First-principles data

compound & system & method & remark & result \\
\hline
the reaction Ru(C6H6)(chd)* → Ru(C6H6)* + chd* on Ru(0001) precovered with 7.5 H per nm² & 1.59 nm² cell, chd: 1,3-cyclohexadiene & harmonic transition-state theory on rev-vdW-DF2 & this method missed its lab check on clean surfaces' barriers; only an estimate, as no saddle converged; may be too fast, as any rise to the separated fragments isn't counted & log10 of the forward rate constant in s⁻¹ (200 °C) -22.0; log10 of the forward rate constant in s⁻¹ (300 °C) -15.7; log10 of the forward rate constant in s⁻¹ (400 °C) -11.3; log10 of the reaction probability per collision from the gas (300 °C, if the layer doesn't block it) -19.5 \\
elementary step CH$_{2}$CHCH$_{2}$* → CH$_{2}$CCH$_{2}$* + H* on the Si-terminated (011) surface of IrSi (axes b < a < c) & - & harmonic transition-state theory on r²SCAN+rVV10//rev-vdW-DF2 & the same calculation in rev-vdW-DF2 missed its lab check on barriers & log10 of the forward rate constant in s⁻¹ (200 °C) 0.5; log10 of the forward rate constant in s⁻¹ (300 °C) 2.7; log10 of the forward rate constant in s⁻¹ (400 °C) 4.3; log10 of the backward rate constant in s⁻¹ (300 °C, per site at unit coverages) 5.5 \\
decomposition of adsorbed Ti(NH$_{2}$)(HI) to adsorbed Ti(NH$_{2}$) and adsorbed HI on N/Ti-terminated TiN(100) & - & harmonic transition-state theory on r²SCAN+rVV10//rev-vdW-DF2 & the same calculation in rev-vdW-DF2 missed its lab check on barriers & log10 of the forward rate constant in s⁻¹ (200 °C) 6.7; log10 of the forward rate constant in s⁻¹ (300 °C) 7.9; log10 of the forward rate constant in s⁻¹ (400 °C) 8.8 \\
fragmentation of adsorbed SiCl$_{3}$CH$_{2}$CHCH$_{2}$ into CH$_{2}$CHCH$_{2}$ and SiCl$_{3}$ adspecies on Si-terminated CoSi$_{2}$(111) & - & harmonic transition-state theory on rev-vdW-DF2 & this method missed its lab check on barriers & log10 of the forward rate constant in s⁻¹ (200 °C) -1.4; log10 of the forward rate constant in s⁻¹ (300 °C) 1.3; log10 of the forward rate constant in s⁻¹ (400 °C) 3.1; log10 of the backward rate constant in s⁻¹ (300 °C, per site at unit coverages) -6.3; log10 of the reaction probability per collision from the gas (300 °C) -12.5 \\
SiH$_{3}$N(C(CH$_{3}$)(NCH(CH$_{3}$)$_{2}$))(CH(CH$_{3}$)$_{2}$)* → SiH$_{2}$N(C(CH$_{3}$)(NCH(CH$_{3}$)$_{2}$))(CH(CH$_{3}$)$_{2}$)* + H* on Si-terminated NiSi$_{2}$(111) & - & harmonic transition-state theory on r²SCAN+rVV10//rev-vdW-DF2 & the same calculation in rev-vdW-DF2 missed its lab check on barriers & log10 of the forward rate constant in s⁻¹ (200 °C) 4.1; log10 of the forward rate constant in s⁻¹ (300 °C) 5.2; log10 of the forward rate constant in s⁻¹ (400 °C) 6.0; log10 of the backward rate constant in s⁻¹ (300 °C, per site at unit coverages) -5.6; log10 of the reaction probability per collision from the gas (300 °C) -7.5 \\
CH$_{3}$NH_ad → CH$_{2}$NH_ad + H_ad on TiSi$_{2}$(021) (C49 phase, Si termination, axes b > c > a) & - & harmonic transition-state theory on r²SCAN+rVV10//rev-vdW-DF2 & the same calculation in rev-vdW-DF2 missed its lab check on barriers & log10 of the forward rate constant in s⁻¹ (200 °C) -2.5; log10 of the forward rate constant in s⁻¹ (300 °C) 0.1; log10 of the forward rate constant in s⁻¹ (400 °C) 2.0 \\
reaction RhCl(PF₃)₂* + Si* → Rh(PF₃)₂* + SiCl* on Rh(111) precovered with 10.2 Si per nm² & simulation cell of 1.57 nm² in the surface plane & harmonic transition-state theory on rev-vdW-DF2 & this method missed its lab check on clean surfaces' barriers; an adsorbed state may be short-lived; it may split as it lands; the surface itself rearranges; the barrier may be too low, as DFT didn't follow the whole path; may be too fast, as any rise to the separated fragments isn't counted & log10 of the forward rate constant in s⁻¹ (200 °C, per site at unit coverages) 8.0; log10 of the forward rate constant in s⁻¹ (300 °C, per site at unit coverages) 8.8; log10 of the forward rate constant in s⁻¹ (400 °C, per site at unit coverages) 9.4 \\
reaction Mo((CH3)3CN)2(CH3NCH2)(N(CH3)2)* → Mo((CH3)3CN)2(N(CH3)2)* + CH3NCH2* on Mo/N-terminated β-Mo2N(001) & - & harmonic transition-state theory on r²SCAN+rVV10//rev-vdW-DF2 & the same calculation in rev-vdW-DF2 missed its lab check on barriers; the program warned about an electronic state; no saddle, and the path may rise further & log10 of the forward rate constant in s⁻¹ (200 °C) 11.1; log10 of the forward rate constant in s⁻¹ (300 °C) 11.4; log10 of the forward rate constant in s⁻¹ (400 °C) 11.6; log10 of the backward rate constant in s⁻¹ (300 °C, per site at unit coverages) 4.6 \\
reaction Ru(EtCp)* + H* → Ru* + EtCpH* on Ru/Si-terminated CsCl-type RuSi(110) & EtCpH: 1-ethylcyclopentadiene & harmonic transition-state theory on RPBE//rev-vdW-DF2 & the saddle has no imaginary mode on a rigid slab; close to its periodic image, so may depend on the cell's size; the saddle is only one stage's, and another may be higher; the barrier may be too low, as DFT didn't follow the whole path; DFT didn't follow the whole path & log10 of the forward rate constant in s⁻¹ (200 °C, per site at unit coverages) -23.3; log10 of the forward rate constant in s⁻¹ (300 °C, per site at unit coverages) -17.3; log10 of the forward rate constant in s⁻¹ (400 °C, per site at unit coverages) -13.1; log10 of the backward rate constant in s⁻¹ (300 °C, per site at unit coverages) 1.0 \\
elementary step AlI$_{2}$* → AlI* + I* at the Al/Ir-terminated (110) surface of IrAl & - & harmonic transition-state theory on rev-vdW-DF2 & this method missed its lab check on barriers; DFT didn't follow the whole path & log10 of the forward rate constant in s⁻¹ (200 °C) 10.6; log10 of the forward rate constant in s⁻¹ (300 °C) 10.9; log10 of the forward rate constant in s⁻¹ (400 °C) 11.1; log10 of the backward rate constant in s⁻¹ (300 °C, per site at unit coverages) 6.7 \\
CH$_{3}$C(O)O* → CH$_{2}$C(O)O* + H* on Co(0001) & - & harmonic transition-state theory on r²SCAN+rVV10//rev-vdW-DF2 & the same calculation in rev-vdW-DF2 missed its lab check on barriers & log10 of the forward rate constant in s⁻¹ (200 °C) 1.4; log10 of the forward rate constant in s⁻¹ (300 °C) 3.2; log10 of the forward rate constant in s⁻¹ (400 °C) 4.5; log10 of the backward rate constant in s⁻¹ (300 °C, per site at unit coverages) 5.2 \\
*SiHI → *SiI + *H on TaSi$_{2}$(10$\bar{1}$2) (Si-terminated) & - & harmonic transition-state theory on r²SCAN+rVV10//rev-vdW-DF2 & the same calculation in rev-vdW-DF2 missed its lab check on barriers & log10 of the forward rate constant in s⁻¹ (200 °C) 13.0; log10 of the forward rate constant in s⁻¹ (300 °C) 13.1; log10 of the forward rate constant in s⁻¹ (400 °C) 13.1; log10 of the backward rate constant in s⁻¹ (300 °C, per site at unit coverages) 10.0 \\
Si$_{2}$H$_{6}$* → SiH$_{3}$SiH$_{2}$* + H* on Mo(111) & - & harmonic transition-state theory on r²SCAN+rVV10//rev-vdW-DF2 & the same calculation in rev-vdW-DF2 missed its lab check on barriers; it probably has a faster way to split & log10 of the forward rate constant in s⁻¹ (200 °C) 12.5; log10 of the forward rate constant in s⁻¹ (300 °C) 12.6; log10 of the forward rate constant in s⁻¹ (400 °C) 12.7; log10 of the backward rate constant in s⁻¹ (300 °C, per site at unit coverages) -3.3; log10 of the reaction probability per collision from the gas (300 °C) 0.0 \\
cleavage of hydrogen from surface-bound SiHOH, with SiOH and H both staying adsorbed, on tetragonal WSi$_{2}$(112) terminated by silicon & - & harmonic transition-state theory on RPBE//rev-vdW-DF2 & the barrier may be too low, as DFT didn't follow the whole path & log10 of the forward rate constant in s⁻¹ (200 °C) 6.3; log10 of the forward rate constant in s⁻¹ (300 °C) 7.5; log10 of the forward rate constant in s⁻¹ (400 °C) 8.3; log10 of the backward rate constant in s⁻¹ (300 °C, per site at unit coverages) 5.6 \\
dissociation of adsorbed Al(CH$_{3}$)ClI into adsorbed Al(CH$_{3}$)I and an adsorbed Cl atom on Al-terminated γ-TiAl(110) & - & harmonic transition-state theory on rev-vdW-DF2 & this method missed its lab check on barriers & log10 of the forward rate constant in s⁻¹ (200 °C) 10.7; log10 of the forward rate constant in s⁻¹ (300 °C) 11.1; log10 of the forward rate constant in s⁻¹ (400 °C) 11.3; log10 of the backward rate constant in s⁻¹ (300 °C, per site at unit coverages) 12.1; log10 of the reaction probability per collision from the gas (300 °C) 0.0 \\
decomposition of adsorbed CHNH$_{2}$ to adsorbed NH$_{2}$ and adsorbed CH on Al-terminated θ-CuAl$_{2}$(001) & - & harmonic transition-state theory on RPBE//rev-vdW-DF2 & - & log10 of the forward rate constant in s⁻¹ (200 °C) 3.8; log10 of the forward rate constant in s⁻¹ (300 °C) 5.6; log10 of the forward rate constant in s⁻¹ (400 °C) 6.8; log10 of the backward rate constant in s⁻¹ (300 °C, per site at unit coverages) -3.0 \\
elementary step OSiO* → SiO* + O* at the Al/Co-terminated (110) surface of CoAl & - & harmonic transition-state theory on optB88-vdW//rev-vdW-DF2 & the same calculation in rev-vdW-DF2 missed its lab check on barriers & log10 of the forward rate constant in s⁻¹ (200 °C) 8.0; log10 of the forward rate constant in s⁻¹ (300 °C) 8.9; log10 of the forward rate constant in s⁻¹ (400 °C) 9.5; log10 of the backward rate constant in s⁻¹ (300 °C, per site at unit coverages) 10.3 \\
reaction CoCp(CO)2* + H* → Co(CO)2* + CpH* on Co/Si-terminated CoSi(100) & - & harmonic transition-state theory on rev-vdW-DF2 & this method missed its lab check on barriers; only an estimate, as no saddle converged & log10 of the forward rate constant in s⁻¹ (200 °C, per site at unit coverages) 3.0; log10 of the forward rate constant in s⁻¹ (300 °C, per site at unit coverages) 5.0; log10 of the forward rate constant in s⁻¹ (400 °C, per site at unit coverages) 6.5; log10 of the backward rate constant in s⁻¹ (300 °C, per site at unit coverages) 0.8 \\
reaction CH$_{3}$NC(CH$_{3}$)NCH$_{2}$* + O* → CH$_{3}$NC(CH$_{3}$)NCH* + OH* on the Ir(111) surface & - & harmonic transition-state theory on rev-vdW-DF2 & this method missed its lab check on barriers & log10 of the forward rate constant in s⁻¹ (200 °C, per site at unit coverages) -0.1; log10 of the forward rate constant in s⁻¹ (300 °C, per site at unit coverages) 2.2; log10 of the forward rate constant in s⁻¹ (400 °C, per site at unit coverages) 3.8; log10 of the backward rate constant in s⁻¹ (300 °C, per site at unit coverages) 5.0 \\
*SiI$_{3}$N(CH$_{3}$)$_{2}$ decomposition to *N(CH$_{3}$)$_{2}$ + *SiI$_{3}$ over the Si-terminated (021) facet of ZrSi$_{2}$ (lattice constants c < a < b) & - & harmonic transition-state theory on rev-vdW-DF2 & this method missed its lab check on barriers; the path may rise further; only an estimate, as no saddle converged & log10 of the forward rate constant in s⁻¹ (200 °C) 11.4; log10 of the forward rate constant in s⁻¹ (300 °C) 11.5; log10 of the forward rate constant in s⁻¹ (400 °C) 11.6; log10 of the backward rate constant in s⁻¹ (300 °C, per site at unit coverages) 0.0; log10 of the reaction probability per collision from the gas (300 °C) 0.0 \\
reaction Pt(CH3)2(cod)* → Pt(CH3)2* + cod* on Si-terminated PtSi(011) (axes b < a < c) & cod: 1,5-cyclooctadiene & harmonic transition-state theory on optB88-vdW//rev-vdW-DF2 & the same calculation in rev-vdW-DF2 missed its lab check on barriers; it probably has a faster way to split; DFT didn't follow the whole path; the saddle is mainly another motion than the bond's breaking & log10 of the forward rate constant in s⁻¹ (200 °C) 3.4; log10 of the forward rate constant in s⁻¹ (300 °C) 5.4; log10 of the forward rate constant in s⁻¹ (400 °C) 6.7; log10 of the reaction probability per collision from the gas (300 °C) 0.0 \\
reaction CO* → C* + O* on Mo/Si-terminated tetragonal MoSi2(110) & - & harmonic transition-state theory on RPBE//rev-vdW-DF2 & a much lower path may exist & log10 of the forward rate constant in s⁻¹ (200 °C) -9.6; log10 of the forward rate constant in s⁻¹ (300 °C) -5.9; log10 of the forward rate constant in s⁻¹ (400 °C) -3.3; log10 of the backward rate constant in s⁻¹ (300 °C, per site at unit coverages) -4.5; log10 of the reaction probability per collision from the gas (300 °C) -7.8 \\
decomposition of adsorbed Hf(HBr)(NH)Br$_{2}$ to adsorbed Hf(NH)Br$_{2}$ and adsorbed HBr on Hf/N-terminated HfN(100) & - & harmonic transition-state theory on RPBE//rev-vdW-DF2 & freeing the products takes more than this barrier; a reactant or product has no intact minimum; further bonds break past the saddle & log10 of the forward rate constant in s⁻¹ (200 °C) 12.1; log10 of the forward rate constant in s⁻¹ (300 °C) 12.2; log10 of the forward rate constant in s⁻¹ (400 °C) 12.3 \\
*CCHC → *CCC + *H on Al$_{3}$Ta(110) (Al-terminated) & - & harmonic transition-state theory on optB88-vdW//rev-vdW-DF2 & the same calculation in rev-vdW-DF2 missed its lab check on barriers & log10 of the forward rate constant in s⁻¹ (200 °C) 0.1; log10 of the forward rate constant in s⁻¹ (300 °C) 2.3; log10 of the forward rate constant in s⁻¹ (400 °C) 4.0; log10 of the backward rate constant in s⁻¹ (300 °C, per site at unit coverages) 1.7 \\